When La$_{2}$Ag$_{4}$Zn$_{3}$In (P$\bar{4}$m2, tetragonal) is calculated with DFT (r2SCAN), the width of hyperbolic range is 0.00 eV and the mean interband ε2 from 800 to 2500 nm is 35. When SrPtZn$_{11}$ (C2/m, monoclinic) is calculated with DFT (r2SCAN), the width of hyperbolic range is 0.00 eV and the mean interband ε2 from 800 to 2500 nm is 57.